PBEsol (partly with r²SCAN force constants) + T-matrix and Boltzmann transport gives the point defect Re(C) in cubic diamond (carbon) (charge +1, 2 unpaired electrons, no free-carrier scattering, 1e20 defects/cm³, 300 K, relaxation-time approximation) (remark: the same calculation in r2SCAN missed its lab check on dopants that give free carriers; leaves out scattering by the defect's spin or reorientation; from a small supercell, whose images affect the defect strongly) an upper cutoff frequency for 50% of the cumulative phonon thermal conductivity of 13 THz and a MFP at the 50% point of the phonon thermal conductivity accumulation function of 110 nm.